{"compound": "CoPtNi", "system": "(001) thin film, thickness ≈ 13 Å, indexed as {0001} in the underlying hexagonal cell, Pd substituted for the outermost Pt", "method": "DFT (PBE)", "work function Φ [eV]": 4.7}
{"compound": "PdSn4(001) surface", "space_group": "Ccce", "system": "d_slab = 9.6 Å", "method": "vdW-DF-cx", "remark": "doubtful: the cells may differ in a second way, such as a distortion that only some of them made, so their differences needn't come from the stated change", "work function Φ [eV]": 4.3}
{"compound": "Zr2NC(11-20) surface", "space_group": "R-3m", "system": "d_slab = 9.8 Å", "method": "DFT (PBEsol)", "work function Φ [eV]": 3.1}
{"compound": "AgIn(100) surface", "space_group": "C2/m", "system": "d_slab = 11.9 Å", "method": "DFT (PBEsol)", "remark": "doubtful: the cells may differ in a second way, such as a distortion that only some of them made, so their differences needn't come from the stated change", "work function Φ [eV]": 4.2}
{"compound": "LaPd2Ge2", "space_group": "I4/mmm", "system": "(100) surface, 6.5 Å film", "method": "DFT (PBEsol)", "work function Φ [eV]": 4.0}
{"compound": "Li2Au5(100) surface", "space_group": "C2/m", "system": "d_slab = 9.4 Å", "method": "DFT (PBEsol)", "work function Φ [eV]": 4.1}
{"compound": "HfVSi(100) surface", "space_group": "P4/nmm", "system": "d_slab = 9.1 Å", "method": "r²SCAN+rVV10", "work function Φ [eV]": 4.2}
{"compound": "YCBr", "system": "2D sheet", "method": "DFT (PBE)", "work function Φ [eV]": 4.5}
{"compound": "PtPdSi(100) surface", "space_group": "I-4m2", "system": "d_slab = 6.0 Å", "method": "DFT (PBEsol)", "work function Φ [eV]": 5.0}
{"compound": "WGeSi(100) surface", "space_group": "P4/nmm", "system": "d_slab = 6.5 Å", "method": "DFT (PBE)", "work function Φ [eV]": 4.8}
{"compound": "tin(110) surface", "space_group": "Fm-3m", "system": "d_slab = 5.1 Å", "experiment": "Sn (I41/amd): work function = 4.39 eV (mean of literature values)", "method": "DFT (PBE)", "work function Φ [eV]": 4.1}
{"compound": "delafossite PtCoO2(11-20) surface", "system": "d_slab = 4.3 Å", "method": "DFT (PBE)", "work function Φ [eV]": 4.8}
{"compound": "Nb2CS2", "space_group": "R-3m", "system": "sheet, 3 layers", "method": "PBE+D3(BJ)", "work function Φ [eV]": 5.5}
{"compound": "SnTe2", "space_group": "Pa-3", "system": "(001) surface, 11.2 Å film", "method": "DFT (PBEsol)", "remark": "doubtful", "work function Φ [eV]": 4.1}
{"compound": "niobium arsenide(110) surface", "space_group": "I41md", "system": "d_slab = 6.1 Å", "method": "DFT (PBEsol)", "work function Φ [eV]": 3.9}
{"compound": "TiNbRu2(110) surface", "space_group": "P4/mmm", "system": "d_slab = 4.3 Å", "method": "AM05", "work function Φ [eV]": 4.0}